When the third transition state in the aqueous cleavage of the Mo-O bond of MoO2(OH)-OMoO2OH (a cluster model of MoO3) by oxalic acid (3 further explicit waters, etchant at 1 mol/L, a path on which the metal first binds the new group; at this point: Mo-O breaks) is calculated with ωB97M-V/SMD//B3LYP-D4, the Wiberg bond order (WBO) of the molybdenum–oxygen bond to the leaving group is 0.03, the net atomic charge of the molybdenum centre from intrinsic atomic orbitals is 1.90 e and the intrinsic atomic orbital (IAO) charge of the departing oxygen is -0.58 e.